First-principles data

DFT-LDA predicts that HfTi2SiC4 (P3m1) has a Debye characteristic temperature from elastic data of 454.3 K.
HSE06 hybrid DFT gives Sr2PdSe (R-3m) a computed band gap of 0.9 eV.
DFT (PBEsol) gives BeZn3Te4 (P-43m) (-3% biaxial strain in the (001) plane) a mean atomic volume of 26 Å3/atom.
TPSS gives NbMoCN (R3m) (at 10 GPa) a mean atomic volume of 11 Å3/atom.
DFT (PBEsol) gives half-Heusler HfIrAs (F-43m) a mean atomic volume of 19 Å3/atom.
WC predicts that CsKBrI (R3m) has a computed lowest direct band-gap energy E_dir of 3.794 eV.
HSE06+D3(BJ) gives La2GaAl (R3m) a mean atomic volume of 24 Å3/atom.
PET-OMAD-S (machine-learned potential) predicts that TaAg2In (P4mm) has a min. optical phonon freq. at Γ (imag. as negative) of 74.13 cm^-1.